Computed values

SOGGA gives Ba8LaYO10 (space group P4) (remark: doubtful: it includes the strain energy of another functional's geometry) a ΔE_mix vs. I4 Ba4LaO5 and I4 Ba4YO5 of -0.483 meV atom⁻¹.